DFT results

Crystal, Symmetry, Case, Functional, Remark, top zone-centre optical mode [cm-1], expt.
rutile tin dioxide, P4₂/mnm, ε_biax = -3% in the (001) plane, rigid-ion Morse (force field), without LO-TO splitting, 930, "unstrained SnO2 (rutile, P42/mnm): highest zone-centre phonon = 782 cm⁻¹ (single crystal, B2g)"